First-principles data

ordered Mg₀.₅Cd₀.₅SnO₂ (Pm), at 8 GPa; r²SCAN+D3(BJ); calculated band gap 0.42 eV
Na₆Se₅O (P3); PBEsol; density 3.115 g/cm³; mean distance to the nearest neighbour 2.453 Å; lattice constant a 7.796 Å; lattice constant c 5.558 Å; mean distance from the Se site to its first shell of neighbours 2.413 Å